First-principles data

Calculations on the (10-10) surface of wurtzite CdTe in P63mc (8.1 Å film) with SevenNet-0 (machine-learned potential) yield a surface formation energy of 0.15 J/m2.

With optB88-vdW, we obtain for zinc-blende SnGe (remark: doubtful: it includes the strain energy of another functional's geometry) an enthalpy of formation of 0.04 eV atom⁻¹.

With r2SCAN meta-GGA, we obtain for TaNbC<sub>2</sub> in P-6m2 a D(E) averaged from about 0.4 eV below to about 0.4 eV above E<sub>F</sub> of 0.720 states/eV per atom.

With DFT (PBEsol), we obtain for the (010) surface of TiIrSi2 in Pmc21 (13.9 Å film) an average nearest-neighbor distance of 2.396 Å, a film thickness measured between the outermost atomic centers of 13.44 Å and a shortest interatomic distance d<sub>min</sub> of 2.305 Å.